DFT results

PET-MAD-S 1.6 (machine-learned potential) predicts that Ta$_4$Rh$_4$Ga$_2$BiSb [I$\bar{4}$] has an E$_f$ of -0.42 eV per atom.
DFT-HSE06 gives Ti$_2$PdSi$_2$ (titanium palladium silicide) [Immm] an E$_f$ of -0.82 eV per atom.
DFT-HSE06 predicts that TiRuCoP$_2$ (titanium ruthenium cobalt phosphide) [I$\bar{4}$m2] (remark: doubtful: it includes the strain energy of another functional's geometry) has an E$_f$ of -0.70 eV per atom.
DFT-PBEsol gives calcium gallate (CaGa$_2$O$_4$) [Fd$\bar{3}$m] an E$_f$ of -2.26 eV per atom.
DFT-r2SCAN predicts that Cd3Hg3SeTe5 [Pmm2] has an E$_f$ of -0.39 eV per atom.
DFT-PBEsol predicts that Mg$_3$CdPd$_6$Si$_2$ (magnesium cadmium palladium silicide) [R3m] has an E$_f$ of -0.67 eV per atom.
SevenNet-0 (machine-learned potential) predicts that Cu$_2$SiO$_3$ [Cmc2$_1$] (remark: doubtful) has an E$_f$ of -1.54 eV per atom.
DFT-r2SCAN gives Cd$_3$SbBr$_2$Cl [Pm] an E$_f$ of -0.79 eV per atom.
DFT-r2SCAN predicts that the Cs-Ag-Bi compound CsAg$_5$Bi$_2$ [P3m1] has an E$_f$ of 0.01 eV per atom.
DFT-PBEsol predicts that Zn$_3$Se$_2$Te [P3m1] has an E$_f$ of -0.56 eV per atom.
DFT-PBEsol gives Cs$_3$RbAu$_2$P$_2$ (cesium rubidium gold phosphide) [Pm] an E$_f$ of -0.46 eV per atom.
PET-OMAD-S (machine-learned potential) gives Ti$_3$Mo$_2$Zr$_3$C$_8$ (titanium molybdenum zirconium carbide) [P3m1] an E$_f$ of -0.03 eV per atom.
BLYP gives the Pd-In compound PdIn$_2$ [I4/mcm] an E$_f$ of -0.33 eV per atom.
SOGGA11 gives the Ba-Rh-Ag compound BaRhAg$_2$ [R3m] an E$_f$ of -0.11 eV per atom.
MACE-MPA-0 (machine-learned potential) gives Pb2CdSnSe4 [R3m] an E$_f$ of -0.51 eV per atom.
LAK predicts that Mn2FeHf3Sb6 [P-31m] (remark: doubtful: it includes the strain energy of another functional's geometry) has an E$_f$ of -0.23 eV per atom.